Calculations on FrOCN (space group Ima2) with DFT-r2SCAN yield a gap slope with pressure of 78.1 meV/GPa, a computed gap slope with log volume of -1.40 eV, a computed least direct gap slope with log volume of -1.40 eV and a hydrostatic bulk modulus of 17.9 GPa.